{"formula": "In3ScN4", "sg": "P-43m, no. 215", "xc": "LDA (VWN)", "remark": "doubtful: it includes the strain energy of another functional's geometry", "mixing enthalpy with respect to F-43m InN and F-43m ScN [meV atom⁻¹]": 10.25}